Computed values

Compound; Case; Method; Remark; Harm. freq. [cm⁻¹]
α-cristobalite SiO2(101) with 4.9 single silanols per nm²; "gain peak (mostly the O-H stretch of OH bonded to Hf; the lower in wavenumber of 2 such) in the infrared difference spectrum (after less before, reacting groups only, field normal to the surface, 20 cm-1 line width) of the step O-Hf(NEtMe)(OH)2* + H2O → O-Hf(OH)3* + HNEtMe (earlier: Hf(NEtMe)4 binds at O-H and loses NEtMe as HNEtMe, then H2O replaces the grafted group's NEtMe with OH, releasing HNEtMe (twice)), 1.6 nm² cell"; r2SCAN+rVV10; "such values missed their lab check in r2SCAN+rVV10; the product may have lower forms"; 3804